With r2SCAN, we obtain for Ga2Sc2Li in P4/mbm, tetragonal (under biaxial strain of -1.2% in the (100) plane) a c-axis lattice parameter of 4.061 Å, a mass per unit volume of 4.131 g/cm^3, a nearest-neighbor distance averaged over all atoms of 2.699 Å, a distance from scandium to the closest atom in its first coordination shell of 2.797 Å, a longest Sc–neighbour distance in the first coordination sphere of 3.634 Å and a (100) out-of-plane strain of 1.125 %.
Calculations on MnTiSr2O6 in P4/mmm, tetragonal (P = 12 GPa) with HSE06 (remark: not the ground state) yield a total magnetic moment per atom of 0.3 μB per atom.
With rev-vdW-DF2, we obtain for MoWSe2Te2 in Cm, monoclinic (uniaxial strain ε = -2.4% along [010]) a longest Mo–neighbour distance in the first coordination sphere of 2.733 Å and an average transverse strain of 0.485 %.
Calculations on ZB GaAs with PBE yield a calculated bandgap energy of 0.2 eV. Experiment gives it a band gap of 1.4 eV (cubic, 298 K).